With PBEsol ΔSCF on r²SCAN geometries, we obtain for the F_{O}–H_{i} pair in alpha-Al2O3 (space group R-3c, No. 167) (charge 0, atom: Al with 1 H at 1.73 Å, 5 O at 1.85 to 2.11 Å and 1 F at 2.16 Å, 1.7 Å from the defect) (remark: such values missed their lab check, which had only other elements) an Al 2p core-level binding energy shift from the defect-free crystal of 0.03 eV.
Calculations on the point defect O_{N} in AlN (charge +1, atom: Al with 3 N at 1.86 to 1.87 Å and 1 O at 1.95 Å, 2.0 Å from the defect) with HSE06 ΔSCF on r²SCAN geometries (remark: such values missed their lab check, which had only other elements) yield an Al 2p core-level binding energy shift from the defect-free crystal of 1.21 eV.